Simulation summary

Task: estimate the r2SCAN+rVV10 result for Na5Bi4 (Immm).
Answer: lowest principal plasma energy 2.48 eV, fraction of incident solar radiation absorbed by a flat surface 35 %, LSPR quality factor −ε′/ε″ (λ = 555 nm) 0.72, reflectivity at 555 nm 63 %, luminous transmittance in daylight (10 nm film) 46 % and polarization contrast in reflectance at 555 nm 73 points

Task: estimate the r2SCAN result for CaCu₅ (P6/mmm, #191).
Answer: crystallographic density Dx 6.72 g/cm^3, energy relative to competing phases -30 meV per atom, cohesive energy of the solid 3.71 eV per atom and D(EF) 0.38 per eV per atom

Q: What does RPBE give for Cu₄Zn₃Ga (Im3̄m, #229) (compare: elements)?
A: The DFT-RPBE band gap energy Eg is 0.00 eV.

Q: What does r2SCAN give for K2Ba2Pt (R-3m)?
A: The volume per atom is 57.0 Å3/atom.

Q: What does r2SCAN give for Ca₃Pt (Pnma, #62)?
A: The volume per atom is 30.4 Å3/atom.

Task: estimate the r2SCAN result for Co₃OsSb₁₂ (R3̄, #148).
Answer: volume per atom 23.8 Å3/atom

Task: estimate the r2SCAN result for marcasite RhN₂ (remark: the magnetic order is undecided).
Answer: net magnetic moment μ 0.09 μ_B/atom

Task: estimate the PBEsol result for LaRuGe (P4/nmm, #129).
Answer: logarithmic average phonon frequency ω_log 11.7 meV, intrinsic London penetration depth 73 nm, superconducting coherence length in the clean limit 365 nm and twice the first moment of the Eliashberg function α²F(ω) 110 meV²

Q: What does r2SCAN give for Sc₃ZrIn₂N₂ (P3m1, #156)?
A: The crystallographic density Dx is 5.83 g/cm^3, the energy relative to competing phases is 32 meV per atom, the cohesive energy of the solid is 5.34 eV per atom and the D(EF) is 0.44 per eV per atom.

Q: What does r2SCAN give for Lu₇Y₂Cu₆ (I4/mmm, #139)?
A: The formation enthalpy is -0.20 eV per atom.

When RhSbTe (pyrite type) is measured, the density is 8.96 g/cm³ (298 K, X-ray density).
Task: estimate the r2SCAN result for RhSbTe (P2₁/c, #14).
Answer: crystallographic density Dx 8.42 g/cm^3, energy relative to competing phases -62 meV per atom, cohesive energy of the solid 3.98 eV per atom and D(EF) 0.11 per eV per atom

Q: What does r2SCAN give for Ac₃GaN (Pnma, #62)?
A: The energy relative to competing phases is -6 meV per atom and the D(EF) is 0.73 per eV per atom.

Q: What does r2SCAN give for NaSc(SO₄)₂ (C2/m, #12)?
A: The formation enthalpy is -2.17 eV per atom.

Q: What does r2SCAN give for NaAgTe (Pnma, #62)?
A: The crystallographic density Dx is 5.67 g/cm^3, the energy relative to competing phases is -39 meV per atom and the cohesive energy of the solid is 2.73 eV per atom.

Task: estimate the r2SCAN+rVV10 result for Ra₂BeCl₆ (Fm3̄m, #225).
Answer: volume per atom 24.4 Å3/atom

Q: What does HSE06 give for Hg₃SiSe₂F₆ (P3̄m1, #164)?
A: The computed bandgap energy is 3.99 eV.